{"compound": "SSeZn2", "space_group": "P3m1", "system": "(11-20) surface plane, 5.8 Å film", "method": "PBE0+D3(BJ)-ATM", "computed direct band gap [eV]": 4.264}
{"compound": "PbSeSnTe", "space_group": "R3m", "system": "(11-20) surface plane, 8.8 Å film", "method": "r²SCAN", "computed direct band gap [eV]": 1.018}